Calculated properties

formula & symmetry & case & functional & calculated largest energy gap near the Fermi level [eV] & calculated electronic gap between occupied and empty levels [eV] & measured \\
\hline
bixbyite In2O3 & Ia-3 & Lu substituting for In (site 1 of 2), 1 in 16 & HSE06 & 2.757 & 2.757 & undoped In2O3 (Ia-3): band gap 2.8 eV (indirect) \\